Computed values

Formula & Symmetry & System & Functional & Remark & Result \\
\hline
bare Mo(110) surface & - & WF6 adsorbed, surface cell area 1.12 nm² & transition-state theory on r²SCAN+rVV10 & the adsorbed molecule has a nearly broken bond & E_a(molecular desorption, 250 °C) in the Arrhenius rate law 2.77 eV; log10(A_des / s⁻¹) for molecular desorption at 250 °C 16.6; log10 of the first-order rate constant for molecular desorption in s⁻¹ at 150 °C -16.5; log10 of the first-order rate constant for molecular desorption in s⁻¹ at 250 °C -10.2; log10 of the first-order rate constant for molecular desorption in s⁻¹ at 350 °C -5.9; log10 of the first-order rate constant for molecular desorption in s⁻¹ at 450 °C -2.8 \\
bare Cu(111) surface & - & reaction MoO2Cl2 → MoO2Cl* + Cl* at a full inhibitor layer of acetylacetone (enol) (bound by Hacac → C5H7O2* + ½ H2; 2.7 per nm²), less one molecule per cell,, surface cell area 1.48 nm² & optB88-vdW//r²SCAN+rVV10 & not checked against measurements; from a constrained structure, not a true saddle; the inhibitors move aside, over an unknown barrier & transition-state level, with the zero of energy at the separated reactants -1.54 eV; ΔE‡ shift of the TS level by the inhibitor (inhibited − uninhibited, best site on each) -0.75 eV \\
amorphous InGaZnO_x (In/Ga/Zn molar ratio 2/1/1) & - & metal with a share of the trapped electrons at an O vacancy (charge 0) & r²SCAN ΔSCF & not checked against measurements; a learned potential made the glass; some sites may ionize in a larger cell; some sites include a lasting rearrangement of the glass & average In 3d binding energy shift for 29 sites occupied by In, with respect to the In average in the defect-free film -0.26 eV; minimum In 3d core-level shift (CLS) across 29 In sites, referenced to the mean In binding energy in the defect-free film -0.88 eV; highest In 3d core-level shift among 29 In sites, relative to the mean In 3d binding energy of the defect-free film 0.15 eV; 1σ of the In 3d CLS (N = 29 sites with In as that atom) 0.26 eV; In 3d BE shift vs. the defect-free film's In mean (average of the 5 sites with 3 O as bonded neighbors) -0.26 eV; In 3d BE shift vs. the defect-free film's In mean (average of the 16 sites with 4 O as bonded neighbors) -0.19 eV \\
4H-SiC & - & Pd_Si defect, h configuration on the Si sublattice, M(q = +2) = 0 μ_B, M(q = +1) = 1 μ_B & HISS & - & mass-weighted displacement ΔQ between charge states +2 and +1 0.85 amu^½ Å; largest single-atom relaxation between charge states +2 and +1 0.11 Å \\
hcp Ru(0001) / 3 atomic planes of Ta-terminated rock-salt TaN(111) / fcc Rh(111) junction & - & stacking sequence from the bottom, 4:3:4 surface-cell match, coherency strain at most 0.3%, relative azimuthal rotation of close-packed rows between neighbours 30° then 30° & DFT-r2SCAN & an idealized interface & interlayer spacing between the TaN and the upper Rh 2.16 Å; d_min(N-Rh) between the TaN and the top Rh 3.50 Å; d_min(Ta-Rh) between the TaN and the top Rh 2.41 Å \\
Cu2O(100) with 5.6 bridging OH per nm² (a model of copper's native oxide) & - & reaction HfCp2Cl2 → Hf(C5H5)2Cl* + Cl* (HfCp2Cl2 = dichlorobis(cyclopentadienyl)hafnium), 1.43 nm² cell, gas at 10 Pa & transition-state theory on HSE06-D3(BJ)//r²SCAN+rVV10 & r2SCAN+rVV10 missed its lab check on sticking probabilities; with estimated vibrations & log10 of the rate constant from the adsorbed state in s⁻¹ at 250 °C 9.8 \\
sinoite (Si2N2O) & - & Al_Si defect, charge +1, spin 1, about C1 symmetry, nucleus: Si with 1 O at 1.60 Å and 3 N at 1.70 to 1.77 Å, 1.77 Å from the atom with the most spin & DFT-HSE06 & - & ∫(ρ↑ − ρ↓) dV over the atom's Voronoi cell -0.004 electrons; atomic s spin population ρ_s (PAW sphere) -0.003 electrons; p-projected spin magnetization within the atom's PAW sphere -0.009 electrons; d-projected spin magnetization within the atom's PAW sphere 0.002 electrons \\
H at the Σ9 symmetric tilt boundary with GB plane (114) and tilt axis [1-10] in bcc W & - & 1 solute atom per 0.85 nm² & DFT-PBEsol & only its sign in r2SCAN was checked against measurements & Rice-Wang change in work of separation per solute atom, solute at its most stable site on either fracture surface (negative if embrittling) -0.71 eV \\
clean a-InGaZnO4 slab & - & S atom (in SH; bonded to H, and to 2 Zn of the surface) of reacted H2S (split into SH (on Zn) and H (on O)), coverage 0.86 × 10¹⁴ cm⁻² & PBEsol ΔSCF on r²SCAN+rVV10 geometries & its lab check passed, but had no case like this; one small patch, and a learned potential made the glass; other products may be lower & S 2p3/2 BE (vs. E_vac of the adsorbate-free surface, one-point calibration to experiment) 168.64 eV \\
ordered Hf0.5Zr0.5O2 & Pc & Cu_Hf defect, polar orthorhombic phase, Hf and Zr in alternate (001) planes, charge +2, spin 3/2, about C1 symmetry, nucleus: O with 2 Hf at 2.08 to 2.16 Å, 1 Zr at 2.24 Å and 1 O at 2.31 Å, 5.03 Å from the atom with the most spin & DFT-HSE06 & a lower, rearranged state exists & isotropic ¹⁷O HFCC -16.6 MHz; electron–nuclear dipolar coupling constant T for ¹⁷O (A∥ = A_iso + 2T) -14.9 MHz; ¹⁷O quadrupole coupling constant -3.16 MHz; asymmetry parameter η 0.19; ∫(ρ↑ − ρ↓) dV over the atom's Voronoi cell 0.265 electrons; atomic s spin population ρ_s (PAW sphere) 0.008 electrons \\
the gas-phase reaction Al(CH3CH(CH2)CH3)2Cl → Al(CH3CH(CH2)CH3)Cl + CH3CH(CH2)CH3 & - & - & a collision-limit estimate on PBE0-D3(BJ) with Lindemann falloff & not checked against measurements & upper bound on the rate constant as log10(k/s⁻¹), 300 °C, 100 Pa N2 -7.9 \\
Mn substituting for Ni at the Σ3 (111)[1-10] symmetric tilt grain boundary in NiAl with the CsCl structure & - & 1 solute atom per 0.57 nm² & DFT-PBEsol & not checked against measurements & Rice-Wang change in work of separation per solute atom, solute at its most stable site on either fracture surface (negative if embrittling) 0.03 eV \\